Calculated properties

Crystal  Symmetry  System  Method  Result
GaP  -  N_{P}–Si_{Ga} pair, charge -1, Cs symmetry  RPBE at r2SCAN's lattice  d(N–Si) at the defect (64-atom host supercell, 1 k-point) 1.743 Å
HfSiO4  I4_1/amd, No. 141  N_{O}–V_{O} pair, charge +2, Cs symmetry  RPBE at r2SCAN's lattice  N–Si bond length at the defect 1.757 Å